Compound	Symmetry	System	Theory	Result
C₂Ge₃Sn₃	R3m, No. 160	-	optB88-vdW	density of states within about 0.2 eV of the Fermi level 0.195 states/eV per atom
Al₄Co₃Sc	Im3̄m, No. 229	-	GGA-PBEsol	formation energy -0.2 eV per atom
alpha-Sn	-	(001) biaxial strain, ε = +1.5%	PBEsol+D3(BJ)	density of states within about 0.2 eV of the Fermi level 0.062 states/eV per atom; energy relative to the unstrained cell 2.835 meV/atom; mean in-plane stress, positive in tension 0.892 GPa
CsIN₃Rb	P42₁2, No. 90	-	r²SCAN	formation energy -0.8 eV per atom